Calculated properties

Q: What does r2SCAN+D4 give for SbOF [P212121, No. 19]?
A: The binding energy Eb between chains is 240 meV/Å.

Q: What does HSE06 give for KOF [I4mm, No. 107]?
A: The calculated Eg (direct) is 5.23 eV.

Q: What does r2SCAN, from the optical spectrum give for Cs2LiCu5Se6 [P42/nnm]?
A: The Drude plasma frequency is 2.03 eV.

Q: What does r2SCAN+U give for CuTi2O5 [C2/c]?
A: The largest local moment is 0.71 μ_B, the μ0M is 0.00 T and the energy of the lowest non-ferromagnetic order relative to the ferromagnetic state is -13 meV per magnetic atom.

Q: What does strained cells' levels (r2SCAN, without spin-orbit coupling) give for TlRh5S8 [P-1, No. 2] (temperature: 600, bands: hse06, carriers: holes, doping: 19)?
A: The hole deformation potential Ξh is 1.2 eV.

Task: estimate the HSE06 result for SrSiO3 [Pm-3m, No. 221].
Answer: calculated Eg (direct) 5.51 eV and calculated SOC-corrected band gap 4.82 eV

Q: What does r²SCAN give for CdInSbTe [R3m, No. 160]?
A: The bulk modulus B0 is 42 GPa.

Q: What does r2SCANh give for Ir5Ta9O30 [C2, No. 5]?
A: The formation energy per atom is -2.31 eV/atom.

Task: estimate the r²SCAN result for Ca6FeN5 [P63/mcm, No. 193].
Answer: total magnetic moment per atom 0.00 μ_B/atom

Task: estimate the r²SCAN result for BaBiCuSe3 [Pnma, No. 62].
Answer: volume per atom 27.0 A^3/atom

Task: estimate the r²SCAN result for CaBi3O6 [R-3, No. 148].
Answer: density 7.90 g/cm^3, signed distance to the hull of all other phases (positive above) 93 meV/atom, crystal binding energy relative to isolated atoms 4.15 eV/atom and electronic density of states at the Fermi level N(EF) 0.25 per eV per atom

Task: estimate the r²SCAN result for YNiBi [P42/mmc, No. 131].
Answer: density 8.74 g/cm^3, crystal binding energy relative to isolated atoms 4.34 eV/atom and electronic density of states at the Fermi level N(EF) 0.14 per eV per atom

Q: What does HSE06 with spin-orbit coupling give for GeS [R-3m, No. 166]?
A: The ΔEg (smallest vertical gap minus band gap, HSE06 with SOC) is 0.42 eV and the HSE06 energy gap without minus with spin-orbit interaction is 0.00 eV.

Task: estimate the HSE06 result for HgWS2 [R3m].
Answer: calculated Eg (direct) 0.34 eV

Q: What does r2SCAN+U give for ZnBeFe2Si2O8 [R3, No. 146]?
A: The average linear thermal expansivity at room temperature from a full QHA calculation with r2SCAN+U is 1.5 10⁻⁶/K, the absolute ratio of negative- to positive-Grüneisen mode contributions to thermal expansion at room temperature, calculated with r²SCAN+U is 51 % and the relaxation strength for thermoelastic damping at room temperature from r²SCAN+U is 0.35 parts per thousand.

Q: What does HSE06 give for La2ScGa5O12 [C2]?
A: The total magnetic moment per atom is 0.00 μ_B/atom.